Calculated properties

TaSi2 [#151], neutral Ta vacancy, in the tantalum-rich limit, using a cell of 27 atoms
functional: MACE-MPA-0 (machine-learned potential)
E_f: 3.40 eV

Mn3Fe4 [R-3m], (0001) surface, 5.6 Å film
functional: optB86b-vdW
remark: doubtful
magnetization M: 0.36 μB per atom

InAlN2 [P3m1], (11-20) surface, 9.9 Å film
functional: DFT-PBEsol
E_surf: 1.47 J/m^2

wurtzite AlP(10-10) slab, 13.5 Å thick
functional: LAK
electron affinity χ: 3.68 eV

W3Mo [Immm]
functional: DFT-PBEsol
mean density of states in a window of roughly ±0.2 eV centred on EF: 0.494 states/eV per atom
average vF: 7.446 10⁵ m/s

AuSn2 [Pbca], Ga substituting for Sn (site 1 of 2), 1 in 16
functional: DFT (r2SCAN)
remark: doubtful: the average over energy may be far from the value at the Fermi level itself, and can even change the other way
mean density of states in a window of roughly ±0.4 eV centred on EF: 0.325 states/eV per atom

Se2S [#5]
functional: PBE+D4
me*: 0.18 m_0

orthorhombic NiGe [Pnma], (010) surface, 5.2 Å film
functional: revPBE
work function: 4.33 eV

C54 TiSi2 [Fddd], (010) surface, 6.2 Å film
functional: PW91
work function: 4.70 eV
measured: TiSi2 (Fddd): work function = 3.95 eV

ScBiSb2Te6 [Cm], sheet, 2 layers
functional: hybrid DFT (HSE06)
remark: doubtful
electron affinity χ: 4.97 eV

ZrNI [#166], neutral N vacancy, 24-atom supercell
functional: PBE+D3(BJ)
remark: doubtful
total spin moment ms of the cell: 0.091 Bohr magnetons
maximum local spin moment: 0.009 Bohr magnetons

w-AlN(10-10) slab, 21.4 Å thick
functional: DFT (LDA)
mean distance to the closest neighbouring atom: 1.855 angstrom
film thickness measured between the outermost atomic centers: 19.55 angstrom
shortest interatomic distance: 1.760 angstrom